We ran rev-vdW-DF2 on the (001) surface of MnIr4 (I4/m) (7.6 Å film) (remark: not the ground state) and found that its total magnetic moment per atom is 0.6 μB/atom.
We ran LDA on cubic MoFe₂Al(110) (Fm3̄m) (8.2 Å film) (remark: not the ground state) and found that its total magnetic moment per atom is 0.0 μB/atom.
We ran HSE06 on monoclinic Fe₂PtNi₄(010) (Cm) (5.1 Å film) and found that its total magnetic moment per atom is 1.5 μB/atom.
We ran PBEsol on the (100) surface of SmAu2Si2 (I4/mmm) (6.4 Å film) and found that its total magnetic moment per atom is 1.2 μB/atom.
When tetragonal KMnTe₂ (I4̄m2) is calculated with vdW-DF-C09, the total magnetic moment per atom is 1.0 μB/atom.
We ran PBEsol on tetragonal Mn₃CuIn₄ (I4/mmm) (remark: not the ground state) and found that its total magnetic moment per atom is 1.1 μB/atom.
We ran LDA on MnFe2Ga (Immm) and found that its total magnetic moment per atom is 1.1 μB/atom.
When tetragonal EuGa₂Al₂(100) (I4/mmm) (8.4 Å film) is calculated with HSE06, the total magnetic moment per atom is 1.5 μB/atom.